First-principles data

| crystal | case | method | remark | direct MPE electron capture cross section at 300 K (initial charge -2) [cm²] | direct MPE electron capture cross section at 150 K (initial charge -2) [cm²] | direct MPE electron capture cross section at 450 K (initial charge -2) [cm²] | direct multiphonon electron capture coefficient at 300 K for the defect in charge state -2 [cm³/s] | activation energy of the electron capture cross-section near 300 K, charge state -2 [eV] |
|---|---|---|---|---|---|---|---|---|
| α-GaN | vacancy–Zn complex (V_Ga–Zn_Ga), net magnetization 2 μB (q = -2), 1 μB (q = -3), metastable geometry for q = -3 | HSE06 + one-dimensional multiphonon theory | the pair isn't bound at some charges; from an extrapolated curve; such values missed their lab check badly, and real capture can be far faster | 9.2e-21 | 1e-21 | 2.7e-20 | 2.4e-13 | 0.07 |